a-SiO₂ slab with 4.1 surface OH per nm², reaction O-H* + SiH4 → O-SiH3* + H2, surface cell area 1.45 nm² / ωB97M-V//r2SCAN+rVV10 (remark: r2SCAN+rVV10 missed its lab check on barriers; one patch of a glass that a learned potential made; the slab has a lower form) / activation energy Ea referenced to the adsorbed state 1.82 eV / transition-state energy referenced to the reactants at infinite separation 1.45 eV
Si(100)-(2×1) slab fully Cl-capped at the dimers, one Cl per dimer atom, etch step (*Si)SiCl3 → *SiCl + SiCl2(g) (SiCl2 leaving; once the site has reacted with 2 HCl), 1.18 nm² supercell / ωB97M-V//r2SCAN+rVV10 with a CCSD(T) cluster correction (remark: r2SCAN+rVV10 missed its lab check on barriers; includes the strain of a crowded layer) / activation barrier 1.93 eV / reverse barrier from the adsorbed products 0.94 eV